{"formula": "Li3BiBrCl5", "sg": "P1", "xc": "PBEsol", "mean atomic volume [A^3/atom]": 22.3}
{"formula": "CaAl2Te4", "sg": "P4/nbm", "xc": "r²SCAN+rVV10", "electron Fröhlich coupling constant α": 0.76, "electron Fröhlich polaron binding energy E_pol [meV]": 19.1, "hole Fröhlich coupling constant α": 1.05, "large hole polaron binding energy [meV]": 26.8, "mean longitudinal optical phonon energy ħω_LO [meV]": 25, "static dielectric constant ε0 in the Fröhlich polaron model": 12.4}
{"formula": "Li3Pd2", "sg": "R-3m", "xc": "PBEsol", "mean atomic volume [A^3/atom]": 13.3}
{"formula": "BaNi2Ge", "sg": "Pmmn", "xc": "r2SCAN", "formation energy per atom [eV/atom]": -0.39}
{"formula": "Ca2GaAlSi2", "sg": "P-6m2", "xc": "PBEsol", "clean-limit coherence length [nm]": 200, "λ × mean-squared phonon energy [meV²]": 205, "superconducting gap variation over the Fermi surface [%]": 74, "λL (clean limit) [nm]": 81, "logarithmically averaged phonon energy ħω_log [meV]": 12.6}
{"formula": "CuGaAlSbTe2", "sg": "Imm2", "xc": "r2SCAN", "mean atomic volume [A^3/atom]": 28.0}
{"formula": "YHO", "sg": "Pnma", "xc": "r²SCAN+D4", "magnetic moment [μB/atom]": 0.00}
{"formula": "LiPdCu4", "sg": "Pmma", "xc": "r2SCAN", "formation energy per atom [eV/atom]": -0.12}
{"formula": "ScRu3C", "sg": "Pm-3m", "xc": "PBEsol", "mean atomic volume [A^3/atom]": 13.1}
{"formula": "Mg3Au2Bi", "sg": "P4/mmm", "xc": "PBEsol", "electrical resistivity of a square nanowire 8 nm wide at 300 K [μΩ·cm]": 15.9}
{"formula": "CaTh2CN2", "sg": "P-3m1", "xc": "HSE06", "calculated min. direct gap [eV]": 0.68}
{"formula": "TaNbSn", "sg": "P3112", "xc": "r2SCAN", "ρ_calc [g/cm^3]": 11.33, "signed distance to the hull of all other phases (positive above) [meV per atom]": 52, "cohesive energy per atom [eV/atom]": 5.93, "D(EF) [per eV per atom]": 0.38}